DFT results

| Compound | Symmetry | System | Functional | Median phonon mean free path for heat conduction [nm] | Median group speed of heat-conducting phonon modes [km s⁻¹] | Median lifetime of heat-carrying phonons [ps] |
|---|---|---|---|---|---|---|
| Zr2Pt2InSb | I-42d | at 600 K | DFT-r2SCAN | 34 | 2.3 | 14 |